[Cd(OH)<sub>2</sub>(H<sub>2</sub>O)<sub>4</sub>] = [Cd(OH)<sub>3</sub>(H<sub>2</sub>O)<sub>2</sub>]⁻ + H<sub>2</sub>O + H⁺ in water / r2SCAN-D4/SMD//B3LYP-D4 with 12 explicit outer waters (remark: the same calculation in ωB97M-V/SMD missed its lab check; the method's mean absolute error on like measurements is 2.6 log units) / pKa at 25 °C 11.8
reaction [RuF(H2O)5]²⁺ ⇌ [RuF(OH)(H2O)4]⁺ + H⁺ in aqueous solution / r2SCAN-D4/SMD//B3LYP-D4 with 12 explicit outer waters (remark: the same calculation in ωB97M-V/SMD missed its lab check; the method's mean absolute error on like measurements is 2.6 log units) / pKa at 25 °C 1.0
the aqueous equilibrium [TeOF(OH)4]⁻ ⇌ [TeO2F(OH)3]²⁻ + H⁺ / ωB97M-V/C-PCM//B3LYP-D4 with no outer waters and a literature proton hydration energy (remark: the same calculation in ωB97M-V/SMD missed its lab check) / pKa at 25 °C 17.1
reaction [Co(HO<sub>2</sub>)(H<sub>2</sub>O)<sub>5</sub>]²⁺ ⇌ [Co(O<sub>2</sub>)(H<sub>2</sub>O)<sub>5</sub>]⁺ + H⁺ in aqueous solution, ligand, in any protonation state: peroxide / PBE0-D3(BJ)/SMD//B3LYP-D4 with no outer waters and a literature proton hydration energy (remark: the same calculation in ωB97M-V/SMD missed its lab check; the method's mean absolute error on like measurements is 4.1 log units; a ligand is largely a radical, so the oxidation state is only formal) / pKa at 25 °C -2.0